With r²SCAN on HSE06 geometries, we obtain for a Ta-for-Hf substitution complexed with a Zr-for-Hf substitution in ferroelectric orthorhombic HfO2 (charge -1, spin 1, about C1 symmetry, nucleus: Zr with 7 O at 2.06 to 2.32 Å, part of the defect, 3.34 Å from the atom with the most spin) (remark: hardly checked against measurements for such a metal; the electron may be partly the host's own; the isotropic part lacks core polarization; in a test radical the isotropic part was over 25% off the all-electron value) a ⁹¹Zr dipolar hyperfine term T (A∥ = a_iso + 2T) of -0.72 MHz.